{"compound": "an isolated pair of neutral Si and Fe atoms", "system": "lowest electronic state found, spin-unrestricted", "method": "scalar-relativistic r2SCAN", "net number of unpaired electrons at 1.1 Å": 0.00, "net number of unpaired electrons at 1.2 Å": 2, "net number of unpaired electrons at 1.3 Å": 2, "net number of unpaired electrons at 1.4 Å": 2, "net number of unpaired electrons at 1.5 Å": 2, "net number of unpaired electrons at 1.6 Å": 2}